Computed values

## eta′-Cu₆Sn₅
r²SCAN results
min. Cu–1NN distance: 2.518 Å
first-shell Cu bond distance (max.): 2.849 Å

## NiCu₃ intermetallic (C2/m)
PBEsol results
min. Cu–1NN distance: 2.483 Å
first-shell Cu bond distance (max.): 2.515 Å